DFT results

yttrium–tin neutral-atom pair in isolation, lowest electronic state found, relative to the separated-atom limit | scalar-relativistic PBE0 (remark: not checked against measurements) | interaction energy (0.3 Å apart) 11401.4 eV | interaction energy (0.35 Å apart) 7831.1 eV | interaction energy (0.4 Å apart) 5414.1 eV | interaction energy (0.45 Å apart) 3842.2 eV | interaction energy (0.5 Å apart) 2824.1 eV | interaction energy (0.6 Å apart) 1633.5 eV
GaP (F-43m), C on Ga's site at the intrinsic stacking fault on (111), charge +1, relative to its site in the bulk on the polar fault's lower-energy side | HSE06 on r2SCAN geometries (VASP) (remark: not checked against measurements; uncertain by about 0.005 eV from the potential step across the fault) | site energy (0.4 Å from the fault's middle towards the cation face, in hexagonal stacking) 0.016 eV | site energy (2.8 Å from the fault's middle towards the anion face, in hexagonal stacking) 0.073 eV | site energy (3.6 Å from the fault's middle towards the cation face, in cubic stacking) -0.030 eV
gas-phase dissociation Te(OH)(OMe) → Te(OH) + OCH3 | PBE0-D3(BJ)//ωB97X-D3(BJ) (remark: not checked against measurements) | bond dissociation energy at 0 K 2.20 eV
zinc-blende-type GaN alloyed with Lu at a cation fraction of 25%, zero pressure, one Ga36Lu12N48 SQS | DFT (r2SCAN) (remark: not checked against measurements) | lattice constant a 4.651 Å